Calculated properties

A neutral vacant W site (next to 8 Pt and 4 W) in PtW [Amm2, No. 38] (36-atom simulation cell) was studied in r2SCAN, where its mean outward shift of the defect site's first shell of neighbours equals -0.024 Å and its largest shift of a host atom equals 0.067 Å. Within r2SCAN, a neutral vacant Ni site (next to 4 In and 8 Ni) in InNi₆Ta [P4/mmm, No. 123] (32-atom simulation cell) is found to have a mean outward shift of the defect site's first shell of neighbours of -0.004 Å and a largest shift of a host atom of 0.105 Å. Within r2SCAN+D3(BJ), a neutral Nb-on-W antisite (site 1 of 2) in NbWS4 [R3m] (36-atom cell) is found to have a mean outward shift of the defect site's first shell of neighbours of 0.037 Å and a largest shift of a host atom of 0.046 Å. A neutral vacant Ti site in PdPt₂Ti₂ [P4/mbm, No. 127] (30-atom simulation cell) was studied in r2SCAN, where its mean outward shift of the defect site's first shell of neighbours equals -0.041 Å and its largest shift of a host atom equals 0.245 Å. A neutral vacant O site (site 4 of 9) in BaO₉Pb₂Ti₃ [Pm, No. 6] (30-atom simulation cell) was studied in r2SCAN, where its mean outward shift of the defect site's first shell of neighbours equals 0.163 Å and its largest shift of a host atom equals 0.178 Å. A neutral La vacancy in BaLaNO [Pmc21] (32-atom cell) was studied in r2SCAN, where its mean outward shift of the defect site's first shell of neighbours equals 0.569 Å and its largest shift of a host atom equals 0.667 Å. Within r2SCAN, a neutral C antisite on the Si site (site 1 of 3) in C₆Hf₂Si₃W [P3m1, No. 156] (36-atom simulation cell) is found to have a mean outward shift of the defect site's first shell of neighbours of -0.238 Å and a largest shift of a host atom of 0.253 Å. A neutral vacant Mg site (site 1 of 4) in Mg₇NiO₈ [P4/mmm, No. 123] (32-atom simulation cell) was studied in r2SCAN, where its mean outward shift of the defect site's first shell of neighbours equals 0.110 Å and its largest shift of a host atom equals 0.151 Å. A neutral vacant Bi site in BiHInRb [R3m, No. 160] (32-atom simulation cell) was studied in r2SCAN, where its mean outward shift of the defect site's first shell of neighbours equals -0.212 Å and its largest shift of a host atom equals 0.213 Å. A neutral P antisite on the Ga site (site 3 of 8) in As₃Ga₈P₅ [P3m1, No. 156] (48-atom simulation cell) was studied in r2SCAN, where its mean outward shift of the defect site's first shell of neighbours equals 0.070 Å and its largest shift of a host atom equals 0.199 Å. A neutral Ca antisite on the Mg site in CaMgSn₆ [P4/mmm, No. 123] (32-atom simulation cell) was studied in r2SCAN, where its mean outward shift of the defect site's first shell of neighbours equals 0.068 Å and its largest shift of a host atom equals 0.075 Å. A neutral Cu vacancy in NbCuAl2 [P4/mmm] (32-atom cell) was studied in r2SCAN, where its mean outward shift of the defect site's first shell of neighbours equals 0.001 Å and its largest shift of a host atom equals 0.012 Å.